Computed values

[PBEsol] one Pt adatom on the Al(111) surface biaxially compressed by 1.5% (remark: not checked against measurements): lowest-barrier direction's hop activation energy = 0.093 eV, Ea for exchange with a surface atom = 0.493 eV